gas-phase dissociative electron attachment e⁻ + GaMeF2 → GaF2 + CH3⁻ / CCSD(T)//ωB97X-D3(BJ) (remark: not checked against measurements) / 0 K thermochemical limit for the reaction: 3.32 eV
dissociative electron capture by gaseous GaH<sub>2</sub>(NH<sub>2</sub>) to give GaH(NH<sub>2</sub>)⁻ and atomic hydrogen / PBE0-D3(BJ)//ωB97X-D3(BJ) (remark: not checked against measurements) / 0 K thermochemical limit for the reaction: 2.22 eV
gas-phase dissociative ionization e⁻ + AsH2(NEt2) → AsH2⁺ + NEt2 + 2 e⁻ / PBE0-D3(BJ)//ωB97X-D3(BJ) (remark: not checked against measurements) / 0 K thermochemical limit for the reaction: 11.60 eV
gas-phase ion-pair formation e⁻ + SiCl2(OMe2) → SiCl(OMe2)⁺ + Cl⁻ + e⁻ / CCSD(T)//ωB97X-D3(BJ) (remark: not checked against measurements) / 0 K thermochemical limit for the reaction: 6.70 eV
dissociative electron ionisation of an isolated TaCl<sub>2</sub>Br molecule giving neutral TaCl<sub>2</sub>, Br⁺ and 2 outgoing electrons / CCSD(T)//ωB97X-D3(BJ) (remark: not checked against measurements; a ground state's spin is unsure) / 0 K thermochemical limit for the reaction: 15.66 eV
gas-phase dissociative ionization e⁻ + AlMe2(SH) → AlMe(SH) + CH3⁺ + 2 e⁻ / B2GP-PLYP-D3(BJ)//ωB97X-D3(BJ) (remark: not checked against measurements) / 0 K thermochemical limit for the reaction: 13.21 eV
process e⁻ + InCl<sub>2</sub>(NH<sub>2</sub>) → InCl<sub>2</sub>⁻ + NH<sub>2</sub> (DEA, gas phase) / ωB97M-V//ωB97X-D3(BJ) (remark: not checked against measurements) / 0 K thermochemical limit for the reaction: -0.36 eV
gas-phase dissociative electron attachment e⁻ + SnH3(OMe) → SnH3⁻ + OCH3 / r2SCAN-D4//ωB97X-D3(BJ) (remark: not checked against measurements) / 0 K thermochemical limit for the reaction: 1.18 eV
the gas-phase dissociative electron attachment e⁻ + SiH(NEt2)2 → SiH(NEt2) + NEt2⁻ / r2SCAN-D4//ωB97X-D3(BJ) (remark: not checked against measurements) / 0 K thermochemical limit for the reaction: 1.60 eV
dissociative electron attachment to gas-phase NiF(OH) yielding F⁻ and Ni(OH) / r2SCAN-D4//ωB97X-D3(BJ) (remark: not checked against measurements) / 0 K thermochemical limit for the reaction: 2.03 eV
gas-phase dissociative ionization e⁻ + Si(NMe2)3(OH) → Si(NMe2)3 + OH⁺ + 2 e⁻ / PBE0-D3(BJ)//ωB97X-D3(BJ) (remark: not checked against measurements) / 0 K thermochemical limit for the reaction: 18.43 eV
process e⁻ + SiH<sub>3</sub>(OAc) → SiH<sub>3</sub>⁻ + OAc (DEA, gas phase) / B2GP-PLYP-D3(BJ)//ωB97X-D3(BJ) (remark: not checked against measurements) / 0 K thermochemical limit for the reaction: 3.59 eV
VCl(g) + e⁻ → V(g) + Cl⁻(g) / ωB97M-V//ωB97X-D3(BJ) (remark: not checked against measurements; a ground state's spin is unsure) / 0 K thermochemical limit for the reaction: 0.69 eV
gas-phase ion-pair formation e⁻ + ScCl2(OMe) → ScCl(OMe)⁺ + Cl⁻ + e⁻ / B2GP-PLYP-D3(BJ)//ωB97X-D3(BJ) (remark: not checked against measurements) / 0 K thermochemical limit for the reaction: 8.11 eV
gas-phase ion-pair formation e⁻ + Cu(NMe2) → Cu⁺ + NMe2⁻ + e⁻ / CCSD(T)//ωB97X-D3(BJ) (remark: not checked against measurements) / 0 K thermochemical limit for the reaction: 9.33 eV
the gas-phase dissociative ionization e⁻ + InMe3(PMe3) → InMe2(PMe3)⁺ + CH3 + 2 e⁻ / B2GP-PLYP-D3(BJ)//ωB97X-D3(BJ) (remark: not checked against measurements) / 0 K thermochemical limit for the reaction: 7.48 eV
the gas-phase dissociative electron attachment e⁻ + Rh(iPr-amd)(CO)2 → Rh(CO)2 + iPr-amd⁻, iPr-amd: N,N'-diisopropylacetamidinato / B2GP-PLYP-D3(BJ)//ωB97X-D3(BJ) (remark: not checked against measurements) / 0 K thermochemical limit for the reaction: 2.34 eV
the gas-phase dissociative ionization e⁻ + ZrCl3(O2CH) → ZrCl3 + O2CH⁺ (rearranged) + 2 e⁻ / PBE0-D3(BJ)//ωB97X-D3(BJ) (remark: not checked against measurements) / 0 K thermochemical limit for the reaction: 12.72 eV
gas-phase dissociative electron attachment e⁻ + InH(NEtMe) → InH⁻ + NEtMe / r2SCAN-D4//ωB97X-D3(BJ) (remark: not checked against measurements) / 0 K thermochemical limit for the reaction: 0.65 eV
the gas-phase dissociative electron attachment e⁻ + SiF2Cl → SiF2⁻ + Cl / r2SCAN-D4//ωB97X-D3(BJ) (remark: not checked against measurements) / 0 K thermochemical limit for the reaction: 2.49 eV
gas-phase dissociative electron attachment e⁻ + InH(OMe)2 → InH(OMe) + OCH3⁻ / B2GP-PLYP-D3(BJ)//ωB97X-D3(BJ) (remark: not checked against measurements) / 0 K thermochemical limit for the reaction: 1.64 eV
gas-phase dissociative ionization e⁻ + 1,3-C4F6 → CF2CFCFCF + F⁺ + 2 e⁻, parent molecule: hexafluoro-1,3-butadiene / PBE0-D3(BJ)//ωB97X-D3(BJ) / 0 K thermochemical limit for the reaction: 22.83 eV
the gas-phase dissociative ionization e⁻ + MoCp(allyl)(CO) → Mo(allyl)(CO) + Cp⁺ + 2 e⁻ / r2SCAN-D4//ωB97X-D3(BJ) (remark: not checked against measurements; a ground state's spin is unsure) / 0 K thermochemical limit for the reaction: 12.49 eV
gas-phase ion-pair formation e⁻ + Cu(NH2)(acac) → Cu(NH2)⁺ + acac⁻ + e⁻, acac: acetylacetonato / B2GP-PLYP-D3(BJ)//ωB97X-D3(BJ) (remark: not checked against measurements) / 0 K thermochemical limit for the reaction: 7.80 eV
IrCl⁺ + Br + 2e⁻ channel in electron ionization of gaseous IrClBr / CCSD(T)//ωB97X-D3(BJ) (remark: not checked against measurements; includes a large, rough spin-orbit shift) / 0 K thermochemical limit for the reaction: 12.48 eV
the gas-phase dissociative electron attachment e⁻ + AlH2F → AlH2 + F⁻ / CCSD(T)//ωB97X-D3(BJ) (remark: not checked against measurements) / 0 K thermochemical limit for the reaction: 3.50 eV
gas-phase dissociative ionization e⁻ + Sb(vinyl)Cl2 → SbCl2⁺ + C2H3 + 2 e⁻ / ωB97M-V//ωB97X-D3(BJ) (remark: not checked against measurements) / 0 K thermochemical limit for the reaction: 11.14 eV
the gas-phase dissociative electron attachment e⁻ + MoOCl(NEtMe) → MoOCl + NEtMe⁻ / ωB97M-V//ωB97X-D3(BJ) (remark: not checked against measurements; a ground state's spin is unsure) / 0 K thermochemical limit for the reaction: 2.76 eV
electron-induced dipolar dissociation of gaseous InCl<sub>2</sub>Br into Br⁻ and InCl<sub>2</sub>⁺ / B2GP-PLYP-D3(BJ)//ωB97X-D3(BJ) (remark: not checked against measurements) / 0 K thermochemical limit for the reaction: 8.05 eV
gas-phase dissociative ionization e⁻ + 1-C4F8 → CF3CF2CFCF + F⁺ + 2 e⁻, parent molecule: octafluoro-1-butene / B2GP-PLYP-D3(BJ)//ωB97X-D3(BJ) (remark: this method's mean absolute error is over its lab check's limit) / 0 K thermochemical limit for the reaction: 22.73 eV
gas-phase ion-pair formation e⁻ + PMe2(iPr) → PMe2⁻ + iPr⁺ + e⁻ / r2SCAN-D4//ωB97X-D3(BJ) (remark: not checked against measurements) / 0 K thermochemical limit for the reaction: 9.52 eV
reaction Ru(CO)<sub>3</sub>(PH<sub>3</sub>)(g) + e⁻ → Ru(CO)<sub>2</sub>(PH<sub>3</sub>)⁺(g) + CO(g) + 2e⁻ / PBE0-D3(BJ)//ωB97X-D3(BJ) (remark: not checked against measurements) / 0 K thermochemical limit for the reaction: 8.70 eV